Calculated properties

1. calcium cadmium oxide Ca₂CdO₃ (Immm): PBEsol volume 13.3 Å³ per atom
2. Cd3Hg3SSe5 (Cm): HSE06 computed smallest direct gap 0.652 eV